Computed values

anisotropic Eliashberg theory in r2SCAN gives La$_3$Rh$_4$Zn$_4$ in Immm an anisotropic Migdal–Eliashberg critical temperature T$_c$ calculated with r²SCAN of 1.4 K.

anisotropic Eliashberg theory in r2SCAN predicts that Hf$_5$NbC$_6$ in C2/m has an anisotropic Migdal–Eliashberg critical temperature T$_c$ calculated with r²SCAN of 0.1 K.

anisotropic Eliashberg theory in r2SCAN gives MoRh$_8$ in P$\bar{6}$m2 an anisotropic Migdal–Eliashberg critical temperature T$_c$ calculated with r²SCAN of 1.0 K.

anisotropic Eliashberg theory in r2SCAN gives Hf3TiC4 in Pm-3m an anisotropic Migdal–Eliashberg critical temperature T$_c$ calculated with r²SCAN of 0.0 K.

anisotropic Eliashberg theory in r2SCAN gives Ni$_2$RhIn$_3$ in Cmmm an anisotropic Migdal–Eliashberg critical temperature T$_c$ calculated with r²SCAN of 0.0 K.

anisotropic Eliashberg theory in r2SCAN predicts that MgPd$_2$ in Pnma has an anisotropic Migdal–Eliashberg critical temperature T$_c$ calculated with r²SCAN of 0.0 K.